Computed values

With DFT-HSE06, we obtain for VGdO4 (space group I4_1/amd) a calculated least direct gap of 4.52 eV.

With DFT-r2SCAN, we obtain for RuCuO3 (space group P2/m) a density of 6.56 g/cm³, an energy above competing phases of 62 meV/atom, a cohesive energy of 4.70 eV/atom and a states at Fermi level of 0.19 per eV per atom.

Calculations on In2Co2Si3 (space group P-3m1) with DFT-r2SCAN yield a density of 6.35 g/cm³, an energy above competing phases of 59 meV/atom, a cohesive energy of 4.29 eV/atom and a states at Fermi level of 0.35 per eV per atom.

With DFT-r2SCAN, we obtain for Ni2NbHf (space group R3m) a density of 11.01 g/cm³, an energy above competing phases of 69 meV/atom, a cohesive energy of 5.83 eV/atom and a states at Fermi level of 0.87 per eV per atom.

Calculations on TaY2Te5 (space group P-1) with r²SCAN+rVV10 yield a volume of 32.3 Å³ per atom.

With DFT-r2SCAN, we obtain for V2MnIn5 (space group P4/mbm) a volume of 20.1 Å³ per atom.

With DFT-r2SCAN, we obtain for TiSnSi (space group P4/nmm) a net moment of 0.00 μB per atom.

Calculations on AlMnLa2Si2 (10-13) (space group P-3m1) with DFT-r2SCAN yield a surface energy of 1.08 J/m².

With r²SCAN+rVV10, we obtain for SnHgSr (110) (space group F-43m) a work function of 3.61 eV.

Calculations on Al24CrTi7 (space group P4/mmm) with DFT-r2SCAN (remark: the magnetic order is undecided) yield a net moment of 0.06 μB per atom.

Calculations on TiP2 (space group Pnma) with r²SCAN+rVV10 yield a volume of 14.1 Å³ per atom.

With r²SCAN+rVV10, we obtain for the (012) surface of NaCdBi (space group Pnma) a work function of 3.78 eV.

With r²SCAN+rVV10, we obtain for WMnCu2Te5 (space group P-42_1m) a bulk modulus of 24 GPa.

With DFT-r2SCAN, we obtain for AlGaInMnO6 (space group P3m1) a gain of the lowest order found, collinear or not, over the try's own of 13.5 meV per magnetic atom, a gain of a non-collinear order with the crystal held of 16.5 meV per magnetic atom, an angle between the nearest spins that lie on no one line of 120 °, a gain of a non-collinear order over the lowest collinear one of 13.5 meV per magnetic atom, a gain of a non-coplanar order over the lowest flat or collinear one of 0.0 meV per magnetic atom and a lead of the lowest order, collinear or not, over parallel spins of 164 meV per magnetic atom.

With r²SCAN+rVV10, we obtain for MoFeBiYO7 (021) (space group Cc) (remark: perhaps lowered by a distortion) a surface energy of 1.01 J/m².

With DFT-HSE06, we obtain for zinc-blende Ge0.5Si0.5 a calculated least direct gap of 2.55 eV.